Calculated properties

According to r2SCAN+rVV10, interstitial As in BiSbTe₃ (space group P2/m) (an ordered alloy) has a Bader charge on As for defect charge state q = +3 of 0.21 e and a Bader charge on As for defect charge state q = -1 of -0.32 e. At the ωB97M-V//r2SCAN+rVV10 level, the ligand transfer O* + SiF4 → O-SiF3* + F*, which hands F to a top Sn atom (originally bonded to 5 O) on bare r-SnO₂(110) (r = rutile) (1.29 nm² cell) (remark: not checked against measurements; sensitive to the slab's thickness) shows a pre-reaction adsorption energy, negative for a bound state of -1.00 eV, an energy change from the separated reactants to the product of -1.94 eV and a product energy relative to the isolated reactants, at the most favourable site found of -2.02 eV. According to HSE06//r2SCAN+rVV10, a slab of AlN(0001) passivated with OH on ¾ of its uppermost Al atoms and H₂O on the remaining ¼, at an added HF coverage of 1.0 per nm² (1.00 nm² cell) (remark: a rebuilt layer, which a real surface needn't reach; the polar slab has an unscreened field; the starting surface has a lower form) has a vacuum-level shift ΔE_vac from the unmodified surface, with the slab-interior potential as reference of 0.69 eV. According to DFT-r2SCAN, substitutional Bi on the La site in A-type La₂O₃ (net spin 0 μB at charge +2 and 1 μB at charge +1) (remark: one charge is never the lowest (negative U); from an extrapolated curve; such values missed their lab check) has a lattice relaxation energy in charge state +2, starting from the relaxed structure of charge state +1 of 1.42 eV.